DFT results

formula  space group  method  result
Pt₂AlSi  P4mm, no. 99  r²SCAN  interband ε2 (0.5 eV) 6.0; interband ε2 (0.75 eV) 9.1; interband ε2 (1 eV) 12; interband ε2 (1.25 eV) 14; interband ε2 (1.5 eV) 18; interband ε2 (2 eV) 13
CoMnN2  I-42d  r²SCAN  interband ε2 (0.5 eV) 71; interband ε2 (0.75 eV) 36; interband ε2 (1 eV) 20; interband ε2 (1.25 eV) 25; interband ε2 (1.5 eV) 24; interband ε2 (2 eV) 20
TaNb₄V  P3̄m1, no. 164  r²SCAN  interband ε2 (0.5 eV) 189; interband ε2 (0.75 eV) 83; interband ε2 (1 eV) 51; interband ε2 (1.25 eV) 32; interband ε2 (1.5 eV) 23; interband ε2 (2 eV) 18
Ni8BAs2  C2/m  r²SCAN  interband ε2 (0.5 eV) 57; interband ε2 (0.75 eV) 49; interband ε2 (1 eV) 40; interband ε2 (1.25 eV) 30; interband ε2 (1.5 eV) 26; interband ε2 (2 eV) 18
RhP  Pnma, no. 62  r²SCAN  interband ε2 (3 eV) 17; interband ε2 (5 eV) 12
La₂Ge₂Bi  P4/mbm, no. 127  r²SCAN+rVV10  interband ε2 (3 eV) 14; interband ε2 (5 eV) 8.6
Sc₅Co₄Pt  P4/mmm, no. 123  r²SCAN  interband ε2 (0.5 eV) 23; interband ε2 (0.75 eV) 23; interband ε2 (1 eV) 23; interband ε2 (1.25 eV) 17; interband ε2 (1.5 eV) 14; interband ε2 (2 eV) 15
Ni₄PtCu  Cmmm, no. 65  r²SCAN  interband ε2 (0.5 eV) 102; interband ε2 (0.75 eV) 57; interband ε2 (1 eV) 47; interband ε2 (1.25 eV) 38; interband ε2 (1.5 eV) 30; interband ε2 (2 eV) 19
Rh₅Ir  Amm2, no. 38  r²SCAN  interband ε2 (0.5 eV) 155; interband ε2 (0.75 eV) 95; interband ε2 (1 eV) 66; interband ε2 (1.25 eV) 51; interband ε2 (1.5 eV) 45; interband ε2 (2 eV) 40
Hf₂TiPt₉  P4/mmm, no. 123  r²SCAN  interband ε2 (0.5 eV) 18; interband ε2 (0.75 eV) 12; interband ε2 (1 eV) 19; interband ε2 (1.25 eV) 26; interband ε2 (1.5 eV) 27; interband ε2 (2 eV) 38
TaNb₂Ga₂  P4/mbm, no. 127  r²SCAN  interband ε2 (3 eV) 16; interband ε2 (5 eV) 11
Hf₃TiAs₄  P3m1, no. 156  r²SCAN  interband ε2 (0.5 eV) 53; interband ε2 (0.75 eV) 43; interband ε2 (1 eV) 36; interband ε2 (1.25 eV) 32; interband ε2 (1.5 eV) 25; interband ε2 (2 eV) 16
Sr3AuN  Pm-3m  r²SCAN+rVV10  interband ε2 (3 eV) 6.0; interband ε2 (5 eV) 5.5
CaAl₂Ge₂  P3̄m1, no. 164  r²SCAN  interband ε2 (0.5 eV) 0.57; interband ε2 (0.75 eV) 0.18; interband ε2 (1 eV) 0.39; interband ε2 (1.25 eV) 0.54; interband ε2 (1.5 eV) 1.9; interband ε2 (2 eV) 7.6
Y2Cu7Zn3  P2/m  r²SCAN  interband ε2 (0.5 eV) 110; interband ε2 (0.75 eV) 49; interband ε2 (1 eV) 28; interband ε2 (1.25 eV) 21; interband ε2 (1.5 eV) 15; interband ε2 (2 eV) 7.1
BaSrAgGe₃  Fmmm, no. 69  r²SCAN  interband ε2 (0.5 eV) 10; interband ε2 (0.75 eV) 16; interband ε2 (1 eV) 23; interband ε2 (1.25 eV) 16; interband ε2 (1.5 eV) 12; interband ε2 (2 eV) 19